First-principles data

[rVV10] PbMn₂Br₆ [C2/m, #12]: ΔHf = -1.04 eV atom⁻¹
[HSE] AuBiTe₃ [Cmc2₁, #36]: ΔHf = -0.10 eV atom⁻¹
[PET-OMat-S (machine-learned potential)] Ta2TeSe2 [Pm]: ΔHf = -0.58 eV atom⁻¹
[LDA] MoVPtWSe8 [P2] (remark: doubtful: it includes the strain energy of another functional's geometry): ΔHf = -0.45 eV atom⁻¹
[GGA-PBEsol] KInCl₃ [R3̄, #148]: ΔHf = -1.46 eV atom⁻¹
[GGA-PBEsol] SrCa3Ge2O8 [Amm2] (remark: doubtful: it relaxed to a cell whose proportions differ from the given one's by over 8%): ΔHf = -2.58 eV atom⁻¹
[GGA-PBEsol] Hf₃TaMn₄ [P4/mmm, #123]: ΔHf = -0.17 eV atom⁻¹
[MACE-MPA-0 (machine-learned potential)] AgZn2TlS4 [I-42m]: ΔHf = -0.46 eV atom⁻¹
[TM] Sc₃BiS₆ [P2₁/m, #11] (remark: doubtful: it includes the strain energy of another functional's geometry): ΔHf = -1.63 eV atom⁻¹
[GGA-PBEsol] Ca₄PoTe₃ [Pm3̄m, #221]: ΔHf = -1.58 eV atom⁻¹
[GGA-PBEsol] Co₄Al₃SiGe₄ [I4̄2m, #121]: ΔHf = -0.31 eV atom⁻¹
[r2SCAN+SOC] Ir₈SiGe₃ [Pm, #6] (remark: doubtful: it includes the strain energy of another functional's geometry): ΔHf = -0.16 eV atom⁻¹
[r2SCAN+rVV10] La₆As₂S [C2/m, #12]: ΔHf = -1.29 eV atom⁻¹
[HSE] Hf2ZrVN4 [R3m] (remark: doubtful: it includes the strain energy of another functional's geometry): ΔHf = -1.56 eV atom⁻¹
[PET-OMat-S (machine-learned potential)] CoAu2Zn5 [I4/mmm]: ΔHf = -0.12 eV atom⁻¹
[HSE] K₂Cd₂F₂Br₃Cl [Pm, #6]: ΔHf = -1.82 eV atom⁻¹
[r²SCAN] Fe₅Ag₃PtNi [Pmm2, #25] (remark: doubtful: it includes the strain energy of another functional's geometry): ΔHf = 0.18 eV atom⁻¹
[HSE] LaSe₂ [P2₁/c, #14]: ΔHf = -1.97 eV atom⁻¹
[r²SCAN] YSc₄In₂N₇ [C2/m, #12]: ΔHf = -1.49 eV atom⁻¹
[optB86b-vdW] KPbF₂Br [Cmcm, #63] (remark: doubtful: it includes the strain energy of another functional's geometry): ΔHf = -2.31 eV atom⁻¹
[WC] ScPd₆PbGe [P6̄, #174]: ΔHf = -0.50 eV atom⁻¹
[RPA@r2SCAN] KAlS2 [C2/c]: ΔHf = -1.61 eV atom⁻¹
[HSE] TaWSi₄ [P4/mmm, #123] (remark: doubtful: it includes the strain energy of another functional's geometry): ΔHf = -0.41 eV atom⁻¹
[r²SCAN] YSc₂Hf₃C₆ [C2/m, #12]: ΔHf = -0.73 eV atom⁻¹
[LDA] Mg3RhPt2In3 [P-62m] (remark: doubtful: it includes the strain energy of another functional's geometry): ΔHf = -0.55 eV atom⁻¹
[PET-OMat-S (machine-learned potential)] Y₄CoNi₃Sn₂ [Cm, #8] (remark: doubtful: it relaxed to a cell whose proportions differ from the given one's by over 8%): ΔHf = -0.56 eV atom⁻¹
[r2SCAN+rVV10] PbGe₂Se₃ [Cmcm, #63]: ΔHf = -0.18 eV atom⁻¹
[HSE] Pd₃Au₃Ag₃InSn₅ [R3, #146]: ΔHf = -0.22 eV atom⁻¹
[MS-PBEl] PdHg [P2₁3, #198] (remark: doubtful: it includes the strain energy of another functional's geometry): ΔHf = -0.12 eV atom⁻¹ [measured: PdHg (P4/mmm): formation enthalpy = -11.3 kcal/mol]
[MS0] SrPt₂Si [P6₂22, #180] (remark: doubtful: it includes the strain energy of another functional's geometry): ΔHf = -0.89 eV atom⁻¹
[rev-vdW-DF2] Ag₄Ga₄Se₇S [P1, #1] (remark: doubtful: it includes the strain energy of another functional's geometry): ΔHf = -0.42 eV atom⁻¹
[r²SCAN] wolframite-type GaNbO₄: ΔHf = -2.61 eV atom⁻¹